First-principles data

SevenNet-0 (machine-learned potential) run on Al6Co2Pt2RhRu (I4mm, no. 107) finished: bulk modulus B0 = 189 GPa
DFT-r2SCAN run on Cu2GeSe2Te (Cmc21, no. 36) finished: ρ = 5.789 g cm⁻³, average nearest-neighbor distance ⟨dNN⟩ = 2.421 Å, a-axis lattice constant = 11.91 Å, cell parameter along the b axis = 6.987 Å, c = 6.690 Å, average nearest-neighbor distance around Se (CN = 4) = 2.407 Å